Computed values

Formula & Symmetry & System & Functional & Remark & Result \\
\hline
FePd9Ga2 & P4/mmm & - & r2SCAN & - & shear modulus μ 48 GPa; Young's modulus 131 GPa \\
ReSi23O48 & P1 & - & r2SCAN & the magnetic order is undecided & highest magnetic moment on any atom 0.41 Bohr magnetons; magnetization 0.01 T; energy change from FM to the most stable non-FM ordering 0.0 meV per magnetic atom \\
MgPbP2 & I-42d & - & DD-RSH-CAM with spin-orbit coupling & - & calculated difference between the lowest direct and fundamental band gaps (E_dir − Eg) in DD-RSH-CAM 0.00 eV \\
olivine-type Mg2GeS4 & - & - & r2SCAN & - & formation energy from the elements -1.17 eV/atom \\
Ga4SnO8 & C2/m & - & HSE06 & - & calculated Eg^dir 4.15 eV \\
Sc2GeO5 & C2/c & - & HSE06 & - & calculated Eg^dir 6.11 eV \\
BaZnIn3 & I4mm & - & r2SCAN & - & calculated density 6.63 g cm⁻³; formation energy with respect to competing phases -3 meV/atom; cohesive energy per atom 2.62 eV/atom; D(EF) 0.37 per eV per atom \\
Zr7WN8 & Fm-3m & - & r2SCAN+rVV10 & - & formation energy from the elements -1.76 eV/atom \\
La15BiGa16O48 & R32 & - & HSE06 & - & magnetic moment per atom 0.00 μB per atom \\
Ba2ZnMoO6 & Fm-3m & - & an optimally tuned hybrid (PBE-based) & - & tuned short-range Hartree–Fock exchange fraction 18.2 %; quadratic spread of the Wannier function used to tune the functional 1.59 Å² \\
La2MgCo2 & Cmmm & - & r2SCAN & - & magnetic moment per atom 0.00 μB per atom \\
CoTa2O6 & P42/mnm & - & r2SCAN+U & - & compression modulus 207 GPa \\
ZrFe3Ge2 & Pmmn & (001) surface & r2SCAN & - & γ_surf 1.95 J/m2 \\
Hf2MoPd & Fm-3m & - & r2SCAN & - & calculated density 13.02 g cm⁻³; formation energy with respect to competing phases 46 meV/atom; cohesive energy per atom 6.02 eV/atom; D(EF) 0.39 per eV per atom \\
Er2Pd3In & P-3m1 & - & r2SCAN & - & calculated density 10.97 g cm⁻³; formation energy with respect to competing phases 32 meV/atom; D(EF) 0.47 per eV per atom \\
V3MoO6 & R32 & - & r2SCAN & - & shear modulus μ 61 GPa; Young's modulus 168 GPa \\
La2ZrO5 & Pnma & - & r2SCAN & - & shear modulus μ 62 GPa; Young's modulus 163 GPa \\
MgAu2Ga(10-10) surface & P63/mmc & - & r2SCAN & - & γ_surf 1.09 J/m2 \\
Ir7MoN16 & P1 & - & r2SCAN & - & cell volume per atom 9.3 Å³/atom \\
Y2AsO & Pmmn & - & r2SCAN+rVV10 & - & calculated E_gap 0.00 eV \\
AgHgS(201) surface & C2/m & - & the study of adsorption in HSE06 (starting from r2SCAN's structures) & - & CO adsorption energy (HSE06) -0.02 eV \\
Hg7CdZn24Se32 & Cm & - & HSEsol & - & cell volume per atom 23.7 Å³/atom \\
ScSbSe3 & Pnma & - & r2SCAN & - & r2SCAN-calculated ε_inf 9.47 \\
La3Pd4Zn4 & Immm & - & r2SCAN+rVV10 & - & elongation of the Wulff shape 1.03; degree of flatness of the equilibrium particle shape 1.055; Wulff area ratio A_{hkl}/A_total for the dominant form 30 %; average surface energy γ_avg of the Wulff particle 1.24 J/m2; formation energy at a particle size of 5 nm -0.512 eV/atom; sphericity of the equilibrium crystal shape 0.96 \\